GGA-PBEsol gives Al₂S₃ (aluminum sulfide) (Cc) ((001) in-plane biaxial strain of -3%) a cell parameter a of 10.82 Å, a unit-cell parameter b of 6.214 Å, a length of lattice vector c of 6.980 Å, a theoretical density of 2.467 g/cm³, an average nearest-neighbour interatomic distance of 2.215 Å and a minimum first-shell distance around S of 2.171 Å. Experiment gives unstrained Al2S3 (wurtzite, P63mc) a density of 2.55 g/cm³.